DFT results

- clean platinum (111) surface, reaction Pt(MeCp)Me3 → C9H15Pt* + H* (dissociative adsorption), 1.07 nm² simulation cell: transition-state theory on rev-vdW-DF2//r²SCAN+rVV10 (remark: r2SCAN+rVV10 missed its lab check on barriers; a more strongly bound state lies off this path; its electronic state is in doubt) log10 of the rate constant of crossing the barrier in s⁻¹ (from the adsorbed state, 100 °C) 3.8, log10 of the rate constant of crossing the barrier in s⁻¹ (from the adsorbed state, 200 °C) 5.7, log10 of the rate constant of crossing the barrier in s⁻¹ (from the adsorbed state, 300 °C) 6.9, log10 of the rate constant of crossing the barrier in s⁻¹ (from the adsorbed state, 400 °C) 7.8
- wurtzite aluminum nitride in P63mc, O_i, net spin moment: 0 μB for charge 0, 1 μB for charge -1: HSE06 (remark: one charge is never the lowest (negative U)) mass-weighted displacement ΔQ between the charge states (0/-1) 4.52 amu^½ Å, largest displacement of an atom between the charge states (0/-1) 0.83 Å
- monoclinic hafnium oxide in P21/c, W_Hf-Si_Hf associate, charge +2, atom: O with 1 W at 1.87 Å and 2 Hf at 2.30 to 2.35 Å, 1.9 Å from the defect: r2SCAN Bader charge of O (ground state) -1.15 e, change in the Bader charge of O (from the perfect crystal) 0.20 e
- wurtzite gallium nitride in P63mc, N_i-Mn_Ga associate, charge +1, spin 2, about Cs symmetry, nucleus: Mn with 5 N at 1.83 to 2.03 Å, part of the defect and with the most spin: HSE06 (remark: transition-metal guests' couplings missed their lab check; a state with opposed spins is lower; not HSE06's ground state; the orbital term is left out, and may be large) principal ⁵⁵Mn hyperfine value (smallest in size) -52.6 MHz, principal ⁵⁵Mn hyperfine value (middle in size) -61.5 MHz, principal ⁵⁵Mn hyperfine value (largest in size) -111 MHz, core-polarization part of the isotropic ⁵⁵Mn hyperfine coupling -193 MHz
- CH3CH2I* → CH2CH2I* + H* on Ir(111) at a MeCp precoverage of 1.9 nm⁻², periodic surface cell of 1.61 square nanometres: harmonic transition-state theory on RPBE//rev-vdW-DF2 (remark: further bonds break past the saddle; the reactant is unbound in this method, so this means little) log10 of the forward rate constant in s⁻¹ (200 °C) 7.3, log10 of the forward rate constant in s⁻¹ (300 °C) 8.3, log10 of the forward rate constant in s⁻¹ (400 °C) 9.0
- amorphous In-Ga oxide (In:Ga = 3:1), O atom (bonded to 3 In; 3.85 Å from the defect) at interstitial H (charge -1; as H on metal; nearest metals In at 1.8 Å, In at 2.1 Å, In at 2.3 Å, In at 2.8 Å and In at 3.5 Å): LAK on r²SCAN geometries (remark: such values missed their lab check; a learned potential made the glass; usually not the lowest form at this charge) quadrupole coupling C_Q of ¹⁷O 4.59 MHz
- Ru in P63/mmc, ordered alloy with Li on 1 of 16 Ru sites, neutral Ru15Li cell of symmetry P-6m2, in tension along [0001], other stresses relaxed: RPBE true tensile stress (at 15% tensile strain) 28.0 GPa, true tensile stress (at 17.5% tensile strain) 27.6 GPa, true tensile stress (at 20% tensile strain) 26.5 GPa
- the reaction Ti(N(CH3)2)2Cl2(g) + 4 SiH4(g) → TiSi2(s) + 2 CH3NCH2(g) + 2 SiH3Cl(g) + 6 H2(g): ωB97M-V with measured sublimation enthalpies and rev-vdW-DF2's formation energy of the solid (remark: this method missed its lab check) reaction enthalpy at 298 K 1.49 eV
- amorphous InGaZnO4 slab bearing 6.9 OH per square nanometer of surface, band of the O-H stretch of OH bonded to two Zn (one mode per cell) at the reacting site before the step O-H* + MoO2Cl2 → O-MoO2Cl* + HCl, slab model with a cell area of 1.2 nm²: rev-vdW-DF2 (remark: one small patch, and a learned potential made the glass) mean length of the stretching bonds 0.982 Å
- a-Ga-Zn-O (cation ratio Ga:Zn = 5:1), O atom (bonded to 2 Ga and 1 Zn; 3.09 Å from the defect) at interstitial H (charge -1; as H on metal; nearest metals Ga at 1.6 Å, Ga at 2.7 Å, Ga at 3.2 Å, Ga at 3.2 Å and Zn at 3.4 Å): HSE06 on r²SCAN geometries (remark: such values missed their lab check; a learned potential made the glass; usually not the lowest form at this charge; includes a lasting rearrangement of the glass) quadrupole coupling C_Q of ¹⁷O 6.28 MHz
- m-ZrO2(-111) fluorinated to 18.0 F per nm², reaction ZrH2* + 2 F* → Zr vacancy + ZrH2F2(g) at a top Zr atom (originally bonded to 6 F; already out on the surface, 6.4 Å from its lattice site), for a reconstructed variant of the surface, lateral cell area 1.33 nm²: ωB97M-V//r²SCAN+rVV10 (remark: not checked against measurements; includes a rearrangement of the surface; the surface has many rebuilt forms, and lower ones may exist; the surface is metastable, as it has a lower form) desorption energy of the etch product 2.98 eV
- Q³ α-cristobalite SiO2(101) surface (4.9 SiOH nm⁻²), band of the bend of OH bonded to Si (the lower in wavenumber of 2 such; one mode per cell) at the reacting site after the step Mg-O-H* + Hf(NMe2)4 → Mg-O-Hf(NMe2)3* + HNMe2 (earlier: MgCp2 binds at O-H and loses Cp as CpH, then H2O replaces the grafted group's Cp with OH, releasing CpH), slab model with a cell area of 1.6 nm²: PBEsol (remark: not checked against measurements; the product may have lower forms; rough, from few k-points) infrared intensity (per cell, summed over both in-plane directions) 170 km/mol
- clean monoclinic ZrO2(-111) surface, band of the antisymmetric deformation of CH3 bonded to Si (mixed with the antisymmetric deformation of CH3 bonded to N; 7 modes per cell) at the reacting site after the step SiMe3(NMe2) → SiMe3* + NMe2*, slab model with a cell area of 1.3 nm²: PBEsol (remark: not checked against measurements; the product may have lower forms; rough, from few k-points) infrared intensity (per cell, summed over both in-plane directions) 25 km/mol
- ZnTe in F-43m, vacancy of Te, net spin 0 μB at charge +2 and 1 μB at charge +1: DD-r²SCAN (remark: one charge is never the lowest (negative U); such values missed their lab check) relaxation energy (charge +2, from the geometry of charge +1) 0.98 eV, relaxation energy (charge +1, from the geometry of charge +2) 0.61 eV
- symmetric Σ7 (321)[-111] tilt grain boundary in NiAl (CsCl structure) decorated with Ru on Ni sites, solute coverage of 3.26 nm⁻²: r2SCAN shortest Ru-Al distance 2.44 Å, shortest Ru-Ni distance 2.77 Å, Bader charge of the Ru solute -2.62 e, expansion normal to the boundary, relative to the clean one 0.01 Å
- TiN (titanium nitride) in Fm-3m, ordered alloy formed by replacing 1 out of every 8 Ti atoms with V, neutral Ti7VN8 cell of symmetry Fm-3m, in tension along [100], other stresses relaxed: PBEsol (remark: may be of another magnetic state) true tensile stress (at 15% tensile strain) 35.4 GPa, true tensile stress (at 17.5% tensile strain) 34.7 GPa
- Mo in Im-3m, cleavage through a sheet of Y on Mo sites in the (100) plane, 2.52 Y per nm² or 1 per 4 primitive cells of the plane, neutral cell, cut between atomic planes 1.58 Å apart: RPBE on rescaled r²SCAN geometries (remark: not checked against measurements; may be of another magnetic state) relaxed work of separation (both faces together) 4.68 J/m²
- In-Ga-Zn oxide (amorphous, 1:1:2 metal atomic ratio), random O atom, defect-free: r²SCAN with a full core hole (remark: such values missed their lab check; a learned potential made the glass) onset of the O K-edge absorption (where the cross-section reaches 0.25 Mb, with 1 eV broadening, calibrated to ZnO's measured peak, mean over 64 sites) 532.07 eV, onset of the O K-edge absorption (where the cross-section reaches 0.25 Mb, with 1 eV broadening, calibrated to ZnO's measured peak, lowest of 64 sites) 530.75 eV, onset of the O K-edge absorption (where the cross-section reaches 0.25 Mb, with 1 eV broadening, calibrated to ZnO's measured peak, highest of 64 sites) 533.10 eV, scatter (1σ) of the onset of the O K-edge absorption (over 64 sites) 0.48 eV, onset of the O K-edge absorption (where the cross-section reaches 0.25 Mb, with 1 eV broadening, calibrated to ZnO's measured peak, mean over the 5 sites where it's bonded to 2 Ga and 1 Zn) 532.61 eV
- zinc-blende indium phosphide, P_In-Mg_In associate, charge 0, spin 1/2, about C1 symmetry, nucleus: In with 4 P at 2.55 to 2.60 Å, 6.38 Å from the atom with the most spin: HSE06 (remark: rough, as it's sensitive to the k-mesh; the isotropic part lacks core polarization) principal ¹¹⁵In hyperfine value (smallest in size) 75.3 MHz, principal ¹¹⁵In hyperfine value (middle in size) 77.2 MHz, principal ¹¹⁵In hyperfine value (largest in size) 88.7 MHz
- NH2 adsorbed on bare α-Al2O3(1-102), coverage 0.82 per nm², intact: ωB97M-V//r²SCAN+rVV10 (remark: not checked against measurements) adsorption energy (negative if bound) -1.46 eV
- gaseous Mo(C2Me2)(CO)5, name: (2-butyne)pentacarbonylmolybdenum: ωB97M-V//ωB97X-D3(BJ) (remark: not checked against measurements) vertical ionization energy 7.33 eV, adiabatic ionization energy 6.94 eV, adiabatic electron affinity (the anion is in loosely held pieces) 0.76 eV, anion vertical detachment energy (the anion is in loosely held pieces) 1.72 eV
- CHC adsorbate on Al/Cu-terminated η2-CuAl(001) slab (axes b < c < a): rev-vdW-DF2 (remark: this method missed its lab check) formation energy (against CH4(g) and H2(g)) 3.58 eV
- the reaction WH2Cp2(g) + 4 H2(g) → W(s) + 5 C2H4(g): rev-vdW-DF2 (remark: this method missed its lab check, putting depositions too far uphill) electronic reaction energy -0.40 eV, reaction free energy with each gas at 1 bar (200 °C) -0.62 eV, reaction free energy with each gas at 1 bar (300 °C) -0.79 eV, reaction free energy with each gas at 1 bar (400 °C) -0.95 eV
- In-Ga-Zn oxide (amorphous, 4:1:1 metal atomic ratio), O atom (neighbours Ga at 1.86 Å (which has 4 O), Zn at 1.96 Å (4 O), In at 2.07 Å (5 O)), quenched, defect-free, sample ID 7, 1 eV broadening applied, energy calibrant: measured ZnO peak: r²SCAN with a full core hole (remark: not checked against measurements; a learned potential made the glass) peak cross-section of the O K-edge absorption (1st of 3 peaks) 0.85 Mb, peak cross-section of the O K-edge absorption (2nd of 3 peaks) 0.88 Mb, peak cross-section of the O K-edge absorption (3rd of 3 peaks) 0.47 Mb